Simulation summary

[LDA (CP2K, on a learned potential's structure)] Ru (11-23) grain boundary: resistance-area product = 0.62 fΩ m²